Computed values

[r2SCAN meta-GGA] orthorhombic Mo3GeSi5 (Imm2): lattice constant a = 3.222 Å, lattice constant b = 9.671 Å, lattice constant c = 7.878 Å, density = 6.777 g/cm³, mean distance to the nearest neighbour = 2.582 Å, shortest distance between two atoms = 2.567 Å
[r2SCAN meta-GGA] tetragonal Hf2ZrNbN4 (P4/mmm): lattice constant a = 4.505 Å, lattice constant c = 4.509 Å
[r2SCAN meta-GGA] tetragonal Sc4FeCo3 (I4/mmm), Co-site Ga (site 1 of 2), 1-in-12 replacement: lattice constant a = 4.401 Å, lattice constant c = 12.47 Å, mean distance from the doped site to its 8 nearest neighbours = 2.758 Å, change in volume per atom = 1.720 %
[r2SCAN meta-GGA] monoclinic Pd3AuSn (C2/c): lattice constant a = 4.765 Å, lattice constant b = 14.87 Å, lattice constant c = 4.779 Å, density = 12.85 g/cm³, mean distance to the nearest neighbour = 2.770 Å, β of the conventional cell = 104.2 °